| formula | symmetry | theory | magnetization [T] | degree of spin polarisation at the Fermi energy [%] |
|---|---|---|---|---|
| Y₃Mn₃S₈ | R3̄m, No. 166 | DFT-r2SCAN | 0.51 | 100 |